Computed values

Task: estimate the DFT-r2SCAN result for Pt2Pd6Zr [No. 12].
Answer: absorption of a small sphere in water (400 to 700 nm) 14 μm²/μm³ and absorption of a small sphere in water (700 to 1350 nm) 3.4 μm²/μm³

Q: What does DFT-r2SCAN give for In3Ir2Y2 [No. 12]?
A: The absorption of a small sphere in water (400 to 700 nm) is 15 μm²/μm³ and the absorption of a small sphere in water (700 to 1350 nm) is 6.4 μm²/μm³.

Q: What does DFT-r2SCAN give for Al2Zn7Sr3 [No. 166]?
A: The absorption of a small sphere in water (400 to 700 nm) is 17 μm²/μm³ and the absorption of a small sphere in water (700 to 1350 nm) is 3.5 μm²/μm³.

Task: estimate the DFT-r2SCAN result for Pd2SrAs2 [No. 139].
Answer: absorption of a small sphere in water (400 to 700 nm) 21 μm²/μm³ and absorption of a small sphere in water (700 to 1350 nm) 10 μm²/μm³

Q: What does DFT-r2SCAN give for Sc2Ru3Ir [P63/mmc]?
A: The absorption of a small sphere in water (400 to 700 nm) is 9.8 μm²/μm³ and the absorption of a small sphere in water (700 to 1350 nm) is 2.9 μm²/μm³.

Q: What does DFT-r2SCAN give for ScYGe2 [No. 26]?
A: The absorption of a small sphere in water (400 to 700 nm) is 12 μm²/μm³ and the absorption of a small sphere in water (700 to 1350 nm) is 7.2 μm²/μm³.

Task: estimate the r²SCAN+rVV10 result for LaMnC [P4/nmm].
Answer: absorption of a small sphere in water (400 to 700 nm) 21 μm²/μm³ and absorption of a small sphere in water (700 to 1350 nm) 5.7 μm²/μm³

Task: estimate the DFT-r2SCAN result for Y4Pt5Zn [C2/m].
Answer: absorption of a small sphere in water (400 to 700 nm) 17 μm²/μm³ and absorption of a small sphere in water (700 to 1350 nm) 6.2 μm²/μm³